Simulation summary

[DFT (PBEsol)] Cs4MgP2 (space group R-3m): ΔH_f = -0.33 eV atom⁻¹
[HSE06 hybrid DFT] CdHgSeTe (space group Pmc21): lattice parameter along the a axis = 4.504 Å, lattice parameter b = 7.774 Å, c-axis lattice parameter = 7.361 Å, crystal density = 6.695 g/cm³, mean nearest-neighbour (NN) spacing = 2.716 Å, minimum nearest-neighbour distance = 2.680 Å
[AM05] Ni3Sb (space group Pm-3n), Bi on the Sb site (BiSb), site fraction 1/8 (remark: doubtful: it includes the strain energy of another functional's geometry): substitutional energy = 1.24 eV
[DFT (PBEsol)] LaRhSi2(001) surface (space group Cmcm), 4.2 Å thick: mean nearest-neighbour (NN) spacing = 2.524 Å, film thickness t from the outermost nuclear positions = 2.083 Å, minimum nearest-neighbour distance = 2.313 Å